First-principles data

According to DD-PBE0 on HSE06 geometries, a W atom occupying an Al lattice site in wurtzite AlN (space group P6_3mc, #186) (charge +1, spin 1, about C3v symmetry, nucleus: W with 5 N at 1.97 to 2.72 Å, part of the defect and with the most spin) (remark: transition-metal guests' couplings missed their lab check; the orbital term is left out, and may be large; the isotropic part lacks core polarization) has a dipolar hyperfine constant T(¹⁸³W) (A∥ = A_iso + 2T) of 10.8 MHz.

According to HSE06, Ca on Hf's site next to W on Hf's site in monoclinic HfO2 (space group P21/c) (charge -1, spin 1/2, about C1 symmetry, nucleus: W with 7 O at 1.90 to 2.22 Å, part of the defect and with the most spin) (remark: transition-metal guests' couplings missed their lab check; the orbital term is left out, and may be large; the isotropic part lacks core polarization; in a test radical the isotropic part was over 25% off the all-electron value) has a dipolar hyperfine constant T(¹⁸³W) (A∥ = A_iso + 2T) of 36.0 MHz.

According to PBEsol on HSE06 geometries, the W-Si pair (W(Hf)–Si(Hf)) in HfZrO4 (space group Pc, #7) (polar orthorhombic phase, Hf and Zr in alternate (001) planes, charge 0, spin 1, about C1 symmetry, nucleus: W with 7 O at 1.97 to 2.37 Å, part of the defect and with the most spin) (remark: transition-metal guests' couplings missed their lab check; the orbital term is left out, and may be large; the isotropic part lacks core polarization) has a dipolar hyperfine constant T(¹⁸³W) (A∥ = A_iso + 2T) of 9.79 MHz.

According to r²SCAN on HSE06 geometries, W on In's site next to interstitial F in InGaZnO4 (space group P2/m) (Ga and Zn ordered in rows, charge +1, spin 1/2, on the In site with 6 O at a mean 2.19 Å, about Cs symmetry, nucleus: W with 6 O at 1.74 to 2.08 Å, part of the defect and with the most spin) (remark: transition-metal guests' couplings missed their lab check; sensitive to the k-mesh; the orbital term is left out, and may be large; the isotropic part lacks core polarization; in a test radical the isotropic part was over 25% off the all-electron value) has a dipolar hyperfine constant T(¹⁸³W) (A∥ = A_iso + 2T) of -29.0 MHz.

According to PBEsol on HSE06 geometries, an interstitial W atom in zinc blende SiGe (an ordered alloy, charge +1, spin 1/2, about C3v symmetry, nucleus: W with 4 Si at 2.44 to 2.52 Å and 6 Ge at 2.79 to 2.87 Å, part of the defect and with the most spin) (remark: transition-metal guests' couplings missed their lab check; sensitive to the k-mesh; rough, as it's sensitive to the k-mesh; the orbital term is left out, and may be large; the isotropic part lacks core polarization) has a dipolar hyperfine constant T(¹⁸³W) (A∥ = A_iso + 2T) of 3.54 MHz.